DFT results

* V_O with added N near the a-ZrO₂/a-Al₂O₃ interface, 0.1 Å into the amorphous Al2O3 from interface 1: DFT-r2SCAN (remark: one site in one model; the defect moves or rebonds away from this site; includes a wider rearrangement of the stack; an unsure charge correction; its depth differs with its charge; the same calculation in HSE06 missed its lab check) Fermi level above the amorphous ZrO₂ VBM at which charge states +5 and +2 have equal formation energy 0.89 eV